Cd2HgF6 (space group Immm), (100) surface, 7.7 Å film
functional: PBE+D3
remark: doubtful: it includes the strain energy of another functional's geometry
surface energy per unit area: 0.8 J/m2

t-zirconia
functional: DFT (LDA)
computed widest DOS gap near the Fermi level EF: 3.983 eV
computed HOMO-LUMO gap: 3.983 eV
expt.: band gap 5.8 eV (tetragonal)

anti-CdI2-type dititanium oxide (10-10) surface, 15.5 Å thick layer
functional: DFT (r2SCAN)
workfunction: 3.8 eV

HfGa2-type Al2Ti (001) surface, 18.1 Å thick layer
functional: DFT (PBEsol)
workfunction: 4.3 eV

FeB-type TiSi (space group Pnma)
functional: DFT (LDA)
volume: 14 A^3/atom

CdCu2 (space group I4/mmm)
functional: PET-MAD-S 1.6 (machine-learned potential)
volume: 14 A^3/atom

ordered Ga0.5Al0.5N (space group P3m1), Pb substituting for Ga (site 1 of 2), Pb doping level: 25%
functional: DFT (PBEsol)
remark: doubtful: the moment doesn't fit the electron count, so bands are partly filled on this k-mesh
net spin magnetization integrated over the cell: 0.654 μ_B
maximum spin magnetic moment on a single atom: 0.196 μ_B

1T-titanium diselenide, free-standing 2D crystal, 2-layer
functional: DFT (LDA)
workfunction: 5.6 eV

ordered LuSi2Ta0.5Nb0.5O8 (space group P-4m2)
functional: hybrid DFT (HSE06)
computed band gap Eg: 4.4 eV

InBi (space group F-43m), (110) surface, 11.8 Å film
functional: DFT (LDA)
ionization potential: 4.3 eV

ordered Hf0.5Zr0.5Se2 (space group C2/m), free-standing 2D crystal, 1 layer thick
functional: DFT (LDA)
CBM depth below vacuum: 5.4 eV

In5Al3P2Sb6 (space group Pm)
functional: optB88-vdW
remark: doubtful: it includes the strain energy of another functional's geometry
E_form: -0.2 eV atom⁻¹

zinc-blende GaP (space group F-43m)
functional: SCAN
remark: doubtful: it includes the strain energy of another functional's geometry
E_form: -0.5 eV atom⁻¹
expt.: formation enthalpy -24.9 kcal/mol (sphalerite, 298 K, from cell with black phosphorus, emf)

TiNi5 (space group F-43m), neutral Ni vacancy (6-fold site), 24-atom cell
functional: DFT (LDA)
mean outward relaxation of the nearest neighbours around the defect: -0.137 Å
greatest distance moved by any host atom: 0.179 Å

Cr3HfN4 (space group Pm-3m)
functional: DFT (PBEsol)
remark: not the ground state; doubtful
DOS near EF (about ±0.4 eV): 0.433 states/eV per atom

BaFe2OS2 (space group Pmmn), (100) surface, 3.8 Å film
functional: SevenNet-0 (machine-learned potential)
surface energy per unit area: 0.4 J/m2

ordered ZnS0.5Se0.5 (space group P-4m2), neutral S on the Se site, 32-atom supercell
functional: HSE06@PBE
computed widest DOS gap near the Fermi level EF: 2.687 eV
computed HOMO-LUMO gap: 2.687 eV

AlIn6As4Sb3 (space group Imm2)
functional: PET-OMat-S (machine-learned potential)
E_form: -0.2 eV atom⁻¹

ordered CuS0.5Se0.5 (space group P3m1)
functional: DFT (PBE)
DOS near EF (about ±0.4 eV): 0.362 states/eV per atom

Ti2PBr (11-20) surface (space group P-6m2), 8.4 Å thick layer
functional: vdW-DF2
computed band gap Eg: 0.0 eV

AlScLuN3 (010) surface (space group Imm2), 9.0 Å thick layer
functional: DFT (LDA)
surface energy per unit area: 1.2 J/m2

ordered Hf0.5Ti0.5C (110) surface (space group P4/mmm), 8.9 Å thick layer
functional: rev-vdW-DF2
remark: doubtful: it includes the strain energy of another functional's geometry
surface energy per unit area: 2.0 J/m2

TaTiSi4 (010) surface (space group Amm2), 5.3 Å thick layer
functional: DFT (PBEsol)
average nearest-neighbor distance ⟨dNN⟩: 2.486 Å
slab thickness between the outermost nuclei: 3.826 Å
shortest interatomic contact: 2.386 Å

Al5PAs3Sb (space group R3m), (11-20) surface, 6.1 Å film
functional: DFT (LDA)
remark: doubtful: the gap is so narrow that the bands may be crossed or inverted
computed min. direct gap: 0.140 eV

ordered PdSe1.5S0.5 (space group P2_1), Bi substituting for Se (site 3 of 3), Bi doping level: 8.33%
functional: DFT (r2SCAN)
DOS near EF (about ±0.4 eV): 0.543 states/eV per atom

InSbSe3 (space group R3m)
functional: r2SCAN+D4
remark: doubtful: it includes the strain energy of another functional's geometry
E_form: -0.5 eV atom⁻¹

ordered In0.75Ga0.25Te0.5Se0.5 (space group C2)
functional: DFT (LDA)
remark: doubtful: it includes the strain energy of another functional's geometry
E_form: -0.3 eV atom⁻¹

nickel monosilicide (NiSi), (001) slab, approximately 14 Å thick
functional: DFT (r2SCAN)
workfunction: 4.5 eV

ordered GeS1.4Se0.6, free-standing 2D crystal
functional: DFT (PBEsol)
average nearest-neighbor distance ⟨dNN⟩: 2.422 Å
geometric thickness (center to center of the outermost atoms): 3.167 Å
unit-cell edge length a: 3.454 Å
b lattice parameter: 29.80 Å
mean Ge–neighbor distance (6 nearest neighbors): 2.448 Å

VHfO4 (100) surface (space group P-42_1m), 9.3 Å thick layer
functional: WC
remark: doubtful: differences from other cells or methods may come from unequal k-meshes, smearings or other settings
degree of spin polarisation around EF: 99.99 %

Al3CuNi2 (space group P4mm)
functional: DFT (PBEsol)
unit-cell edge length a: 3.017 Å
lattice parameter c: 8.134 Å

HgZnO2 (space group P3m1)
functional: DFT (PBE)
unit-cell edge length a: 3.404 Å
lattice parameter c: 5.954 Å
density: 8.284 g/cm³
average nearest-neighbor distance ⟨dNN⟩: 2.042 Å
shortest interatomic contact: 1.936 Å